Computed values

Crystal	Space group	System	Theory	Remark	Result
VMnIr<sub>2</sub>	P4/mmm, tetragonal	neutral Mn vacancy, 32 atoms per supercell	DFT-PBEsol	-	near-Fermi-level density of states (DOS, window half-width ≈ 0.4 eV) 0.878 states/eV per atom; spin polarization near the Fermi level -22.65 %; M<sub>tot</sub> per cell 10.12 Bohr magnetons; largest on-site spin moment 2.102 Bohr magnetons
MgHfZrPd	P4mm, tetragonal	Ti substituting for Hf, 1 out of 8	r2SCAN+SOC	-	near-Fermi-level density of states (DOS, window half-width ≈ 0.4 eV) 0.553 states/eV per atom
PtAu5Sn6Sb6	P1	far pair	DFT (r2SCAN)	-	minimum Pt–Pt separation 6.815 Å
LaPtPdIn	R3m, rhombohedral	Cd substituting for In, 1 out of 8	DFT (r2SCAN)	-	near-Fermi-level density of states (DOS, window half-width ≈ 0.4 eV) 0.466 states/eV per atom
MgScRhPd	F-43m, cubic	(110) surface, 6.7 Å slab	BLYP	doubtful: it includes the strain energy of another functional's geometry	specific surface energy 1.03 J/m²
FeSi-type PtAl	-	Fe substituting for Pt, 1 out of 16	DFT-PBEsol	-	ΔE<sub>sub</sub> 1.99 eV
Ir5Au	P2/m	-	WC	-	near-Fermi-level density of states (DOS, window half-width ≈ 0.4 eV) 1.236 states/eV per atom
YNi2Ga	P63/mmc	-	DFT (r2SCAN)	-	near-Fermi-level density of states (DOS, window half-width ≈ 0.4 eV) 0.582 states/eV per atom
WPdNi<sub>2</sub>Ge<sub>2</sub>	P4mm, tetragonal	neutral antisite Pd on the Ni sublattice, 24-site supercell, all Δμ = 0 relative to the elemental phases	r2SCAN+rVV10	-	ΔE<sub>f</sub> 0.37 eV
Ti7Nb3	C2/m	(100) surface, 13.0 Å film	DFT-PBEsol	-	vacuum work function 3.84 eV
Mn<sub>2</sub>Fe<sub>3</sub>Co<sub>2</sub>	C2/m, monoclinic	(110) surface, 3.8 Å slab	hybrid DFT (HSE06)	-	near-Fermi-level density of states (DOS, window half-width ≈ 0.2 eV) 0.301 states/eV per atom; spin polarization near the Fermi level -3.65 %; largest on-site spin moment 4.185 Bohr magnetons
AuCuAl	Ama2, orthorhombic	-	DFT (r2SCAN)	-	a-axis lattice constant 4.518 Å; unit-cell parameter b 4.639 Å; unit-cell parameter c 8.224 Å